DFT results

Ga3 Hf5 (#193), Ge on the Ga site, Ge doping level: 16.7% by AM05 => electronic density of states near the Fermi level (within about 0.4 eV) 0.633 states/eV per atom
AuSn2In2 (C2) by DFT (r2SCAN) => lattice parameter along the a axis 6.533 Å, cell length b 11.97 Å, length of lattice vector c 6.420 Å
Al1 In2 O6 Sc1 (#146) by DFT-PBEsol (remark: doubtful) => harmonic average of the effective mass of holes over crystal directions 2.436 mₑ
Au (Fm-3m), (111) surface, 4.7 Å film by DFT-PBEsol => electronic density of states near the Fermi level (within about 0.2 eV) 0.312 states/eV per atom
ordered In1.5Al0.5O3 (#146), neutral vacancy on the In sublattice (site 3 of 3), supercell size: 40 atoms by DFT-PBE => total spin moment ms of the cell 2.999 μ_B, maximum site-projected spin moment 0.356 μ_B
(11-20)-oriented In1 Ni1 Sb1 Zn1 surface (#156), 6.4 Å thick layer by DFT-PBE => electronic density of states near the Fermi level (within about 0.2 eV) 0.681 states/eV per atom
Ge1 Hf1 O8 Sn2 (#10) by mBJ => harmonic average of the effective mass of holes over crystal directions 1.931 mₑ
Mo1 Re1 S4 (#12), isolated sheet, 1 monolayer by optB88-vdW => computed bandgap energy 0.00 eV
Ag1 O1 (#131), B on the O site, biaxial ε∥ = -0.8% on (001), 5% B by DFT-PBEsol => electronic density of states near the Fermi level (within about 0.4 eV) 0.452 states/eV per atom
2H-VS2, isolated sheet, 3-layer stack by PBE+D3(BJ) => electronic density of states near the Fermi level (within about 0.2 eV) 0.370 states/eV per atom, electron spin polarization in an energy window around EF -26.83 %, maximum site-projected spin moment 0.785 μ_B
spinel MgIn2O4 by DFT (r2SCAN) => lattice parameter along the a axis 8.945 Å, calculated density 5.902 g/cc, average nearest-neighbour interatomic distance 2.074 Å, mean Mg–neighbor distance (4 nearest neighbors) 2.031 Å; vs measured: a = 8.83 Å (H1_1 (spinel type), diffraction)
lautite (CuAsS), (010) slab, 3.8 Å thick layer by PET-OMAD-S (machine-learned potential) => surface energy γ 0.41 J/m²
TiTaNbC3 (I4mm), neutral C vacancy (next to 1 Nb, 1 Ta and 4 Ti), 30-atom cell, from the pure elements by DFT (LDA) => ΔEf 0.64 eV
hcp Pd (P63/mmc), (0001) surface, 13.9 Å film by DFT-PBE => vacuum work function 5.29 eV; vs measured: Pd (fcc, Fm-3m): work function 4.97 eV (photoelectric)
Cd1 Hg1 Pb1 Se6 Zn3 (#8) by DFT-PBE => formation energy from the elements -0.52 eV/atom
(100)-oriented K1 Li2 P1 S4 surface (#121), 16.3 Å thick layer by DFT-PBE => average nearest-neighbour interatomic distance 2.307 Å, extent of the slab's atomic coordinates along the surface normal 15.52 Å, minimum distance between any two atoms 2.035 Å
ordered Ga0.5Al0.5P0.5As0.5 (#25), In on the Al site, 1 out of 8 by DFT-PBEsol => ΔE_sub 0.71 eV
ordered Mg0.5Zn0.5SiN2 (#7) by DFT-PBEsol => calculated density 4.005 g/cc, average nearest-neighbour interatomic distance 1.821 Å, lattice parameter along the a axis 5.015 Å, cell length b 5.256 Å, length of lattice vector c 8.085 Å, β (conventional cell) 128.2 degrees
C49 HfSi2 (Cmcm), neutral Si vacancy (next to 4 Hf and 4 Si), 30-atom cell, Hf-rich by optB88-vdW (remark: doubtful: it includes the strain energy of another functional's geometry) => ΔEf 0.54 eV
(11-20)-oriented C2 Nb1 Si1 surface (#156), 8.0 Å thick layer by DFT (r2SCAN) (remark: doubtful: it includes the strain energy of another functional's geometry) => surface energy γ 2.04 J/m²
FeNiB (Fmmm) by DFT (LDA) => electronic density of states near the Fermi level (within about 0.2 eV) 1.018 states/eV per atom, electron spin polarization in an energy window around EF -25.64 %, maximum site-projected spin moment 1.059 μ_B
In3GaTe2Se2 (P3m1), Br substituting for Se (next to 3 Ga), 1 in 8 by PBE+D3(BJ) (remark: doubtful) => ΔE_sub 0.23 eV
(0001)-oriented trigonal Te surface, 13.9 Å thick layer by MACE-MPA-0 (machine-learned potential) (remark: doubtful) => surface energy γ 0.27 J/m²
ordered NbAs0.5P0.5 (#44) by DFT-PBEsol (remark: doubtful) => electronic density of states near the Fermi level (within about 0.2 eV) 0.174 states/eV per atom, average Fermi velocity 3.135 10⁵ m/s
Ga2CO (P3m1) by DFT-PBEsol => electronic density of states near the Fermi level (within about 0.4 eV) 0.104 states/eV per atom
Se4 Sn1 Ta1 (#164), I on the Se site (next to 3 Sn), 1 out of 16 by PBE+D3(BJ) => ΔE_sub 0.20 eV
(010)-oriented ordered Ge0.5SiSn0.5C surface (#8), 6.9 Å thick layer by vdW-DF-C09 => electron affinity χ 4.54 eV
Nb1 Pd1 S6 Ta1 (#8) by PET-OMat-S (machine-learned potential) (remark: doubtful: it includes the strain energy of another functional's geometry) => formation energy from the elements -0.81 eV/atom
Cd2 Hg1 S2 Te1 (#156) by PET-OMAD-S (machine-learned potential) (remark: without LO-TO splitting) => highest Γ-point phonon frequency 279 cm^-1
ordered Zn0.5Cd0.5In2Se4 (#5) by PET-MAD-S 1.6+D3(BJ) (machine-learned potential) => formation energy from the elements -0.73 eV/atom
As2 Ba1 Mn2 (#139), neutral vacancy on the As sublattice, supercell size: 25 atoms by DFT-PBEsol => average displacement of first-nearest-neighbor atoms away from the defect site -0.185 Å, maximum displacement of a host atom from its unrelaxed position 0.190 Å
(0001)-oriented beta-Si3N4 surface, 7.3 Å thick layer by DFT-PBEsol => VBM depth below vacuum 5.62 eV